| Compound | Space group | System | Theory | Remark | Result |
|---|---|---|---|---|---|
| amorphous mixed oxide of indium, gallium and zinc in the atomic proportions 4:1:1 | - | Ga atom (bonded to 5 O at 1.86 to 2.09 Å), defect-free quenched configuration #7 | LAK on r2SCAN geometries | such values missed their lab check; a learned potential made the glass; the sign means little, as η is near 1 | C_Q (e²qQ/h) of ⁷¹Ga -25.1 MHz |
| a-In-Ga-O (cation ratio In:Ga = 1:5) | - | Ga atom (bonded to 4 O at 1.81 to 1.88 Å), defect-free quenched configuration #4 | r2SCAN with semicore states | such values missed their lab check; a learned potential made the glass | C_Q (e²qQ/h) of ⁷¹Ga 24.4 MHz |
| a-SiO2 after densification | - | reaction Si-O + H2 → Si-H + H-O of one molecule with one Si-O bond, attack on Si bonded to 4 O, cleaving one typical 1.61 Å bond to O that bridges 2 Si at 142° | r2SCAN on r2SCAN+rVV10 geometries | barely checked against measurements; the glass is a bond-switching model; probably about 0.2 eV too low, to judge by coupled cluster on molecules | TS energy (relative to the isolated molecule and bare glass) 2.90 eV; reaction barrier measured from the molecule's most stable state beside the bond 2.75 eV |
| Si(100)-(2×1) surface made up of H–Si–Si–NH2 dimers with all NH2 groups on one side of the row | - | band of the Si-H stretch of SiH bonded to three Si (one mode per cell) at the reacting site after the step N-H* + Hf(NEtMe)4 → N-Hf(NEtMe)3* + HNEtMe, computational cell 1.2 nm² in area | PBEsol | the product may have lower forms | d_avg of the bonds involved in the stretching mode 1.508 Å |
| AlN (aluminum nitride) | - | Ti-on-Al substitution complexed with an Y-on-Al substitution, charge -1, spin 1, about Cs symmetry, nucleus: Al with 4 N at 1.81 to 1.92 Å, 3.32 Å from the atom with the most spin, mean of 2 alike | PBEsol on HSE06 geometries | the isotropic part lacks core polarization | ²⁷Al isotropic hyperfine coupling constant 12.4 MHz; b(²⁷Al) = (A_∥ − A_iso)/2 0.70 MHz |
| O vacancy with added Cl near the interface of HfO2/SiO2 on Si(001) | - | a-SiO2, 0.1 Å from interface 1 = upper Si(001) surface in contact with SiO2 | HISS | one site in one model; the passivant doesn't stay bonded at the defect; its rebonding leaves an atom further out short of a bond; not checked against measurements | Cl binding energy at fixed charge state q = 0 (free-atom reference, positive = bound) 1.77 eV |
| gaseous CN | - | name: cyano radical | G0W0@ωB97X-D3(BJ)//ωB97X-D3(BJ) | not checked against measurements | ionisation energy of occupied level 1, counted from the highest, degenerate levels grouped 14.2 eV; ionisation energy of occupied level 2, counted from the highest, degenerate levels grouped 14.6 eV; ionisation energy of occupied level 3, counted from the highest, degenerate levels grouped 14.7 eV; ionisation energy of occupied level 4, counted from the highest, degenerate levels grouped 15.4 eV; ionisation energy of occupied level 5, counted from the highest, degenerate levels grouped 17.4 eV; ionisation energy of occupied level 6, counted from the highest, degenerate levels grouped 29.3 eV |
| single adatom of Co on the Ir(111) substrate capped with one pseudomorphic Ru layer | - | - | r2SCAN+rVV10 | not checked against measurements; the program warned about an electronic state; the added element's arrangement is assumed | minimum activation energy for surface diffusion by hopping 0.257 eV |
| amorphous In-Ga-Zn oxide (In:Ga:Zn = 2:1:1) | - | O atom (neighbours In at 2.16 Å (which has 6 O), In at 2.20 Å (4 O), In at 2.30 Å (6 O), In at 2.32 Å (6 O); 3.62 Å from the defect) at an O vacancy holding one H (charge 0; as H on metal; the missing O was bonded to 3 In and 1 Zn; nearest metals In at 2.0 Å, In at 2.1 Å, In at 2.4 Å, Zn at 2.5 Å and Zn at 3.5 Å) | r2SCAN | a learned potential made the glass; it may ionize in a larger cell; this form is never the stable one in HSE06 | s-projected atomic spin population (PAW sphere) 0.008 electrons; p-orbital spin population in the atom's PAW sphere 0.049 electrons |
| Si3N4/Si(001) stack | - | Si atom (bonded to 1 N at 1.63 Å, 1 H at 1.83 Å and 2 Si at 2.41 to 2.48 Å; bonded to the added H; 0.6 Å into the Si from the interface) at interstitial H (charge +1; 2.2 Å into the Si from the interface) in a stack | r2SCAN ΔSCF on HSE06 geometries | atoms' shifts narrowly missed their lab check; one small model of the interface; the frozen core made Si's shifts 12% too large in test molecules | XPS binding-energy shift of Si 2p from the same atom's defect-free value 1.00 eV |
| H-terminated diamond(100)-(2×1), one H per dimer atom, after adsorption of 4.0 HCl per nm² | - | periodic surface cell, 1.01 nm² in area | rev-vdW-DF2//r2SCAN+rVV10 | a rebuilt layer, which a real surface needn't reach; r2SCAN+rVV10 missed its lab check on level shifts | ΔE_vac vs. the unmodified surface (referenced to the potential deep in the slab) 0.69 eV |
| a-Ga-Zn-O (cation ratio Ga:Zn = 1:5) | - | O atom (bonded to 1 Ga and 3 Zn; 2.99 Å from the defect) at an O vacancy (charge +2; the missing O was bonded to 1 Ga and 3 Zn; nearest metals Zn at 2.2 Å, Zn at 2.4 Å, Zn at 2.8 Å, Ga at 2.9 Å and Ga at 3.1 Å) | LAK on r2SCAN geometries | such values missed their lab check; a learned potential made the glass; includes a lasting rearrangement of the glass | nuclear quadrupole coupling constant C_Q of ¹⁷O 3.64 MHz |
| a-InGaZnO4 terminated by OH at an areal density of 6.9 nm⁻² | - | band of the O-C stretch of CH bonded to two C and O (mixed with the C-C stretch of CH3 bonded to C; one mode per cell) at the reacting site before the step O-AlMe(OiPr)* + H2O → O-Al(OH)(OiPr)* + CH4 (earlier: AlMe2(OiPr) monomer binds at O-H and loses Me as CH4), computational cell 1.2 nm² in area | PBEsol | such values missed their lab check in r2SCAN+rVV10; one small patch, and a learned potential made the glass | band position (harmonic approximation) 944 1/cm |
| HfZrO4 (HZO) | #7 | Al-on-Zr substitution, total magnetic moment 1 μB for q = 0 and 0 μB for q = -1 | DD-r2SCAN | the same atoms are lower as another defect; such values missed their lab check | emission bandwidth at 0 K for electron capture by a center of charge 0 0.58 eV |
| stibnite antimony trisulfide | #62 | Be-on-Sb substitution, 4c site, 6-fold coordinated by sulfur, average site–S distance 2.84 Å | r2SCAN+rVV10 with HSE06 band edges | this method missed its lab check | charge-state transition level (1+/1-) referenced to the VBM 0.65 eV; charge-state transition level (1+/1-) under the CBM 1.17 eV |
| amorphous mixed oxide of indium, gallium and zinc in the atomic proportions 2:1:2 | - | Zn atom (neighbours O at 1.92, 1.95 and 2.00 Å; H at 1.64 Å; nearest metal Zn at 2.73 Å; 1.64 Å from the defect) at an O vacancy holding one H (charge 0; as H on metal; the missing O was bonded to 1 In and 3 Zn; nearest metals Zn at 1.8 Å, Zn at 2.3 Å, Zn at 2.3 Å, In at 3.1 Å and Zn at 3.6 Å) | r2SCAN | a learned potential made the glass; this form is never the stable one in HSE06 | s-projected atomic spin population (PAW sphere) 0.005 electrons; p-orbital spin population in the atom's PAW sphere 0.006 electrons; on-site d spin population (PAW sphere) 0.006 electrons |